Computed values

amorphous InGaZnO4 (cooled at 270 K/ps), O atom (bonded to 1 In, 1 Ga and 1 Zn at 1.88 to 2.13 Å), defect-free, quenched sample 8
functional: HSE06 on r2SCAN geometries
remark: such values missed their lab check; a learned potential made the glass
¹⁷O quadrupole coupling constant (C_Q): 4.66 MHz